First-principles data

| Compound | Symmetry | Functional | Result |
|---|---|---|---|
| lanthanum platinum antimonide (LaPt$_3$Sb) | I4mm, #107 | DFT (r2SCAN) | La 5d electron count per atom (filled states) 2.1; E$_F$-referenced center of mass of the occupied La 5d partial DOS -3.12 eV; La 4f electron count per atom (filled states) 0.2; E$_F$-referenced center of mass of the occupied La 4f partial DOS -2.13 eV; Pt 5d electron count per atom (filled states) 9.0; E$_F$-referenced center of mass of the occupied Pt 5d partial DOS -3.49 eV |
| ordered BaGa$_{1.5}$Al$_{2.5}$ | P$\bar{4}$m2, #115 | DFT (r2SCAN) | optical absorption per unit volume of a small spherical particle in water between 400 and 700 nm 10 μm²/μm³; optical absorption per unit volume of a small spherical particle in water between 700 and 1350 nm 4.7 μm²/μm³ |
| Ca-Mg-Al compound CaMgAl$_3$ | I$\bar{4}$m2, #119 | DFT (r2SCAN) | bulk modulus B 54 GPa |
| Mn-Fe-Al compound MnFeAl | P4/nmm, #129 | DFT (r2SCAN) | principal EFG component V$_{zz}$ at the Mn site -1.72 ×10²¹ V/m²; η of the EFG at Mn 0.00; Mn quadrupolar coupling magnitude 13.7 MHz; highest pure quadrupole resonance frequency of manganese 4.12 MHz; principal EFG component V$_{zz}$ at the Fe site 1.35 ×10²¹ V/m²; η of the EFG at Fe 0.00 |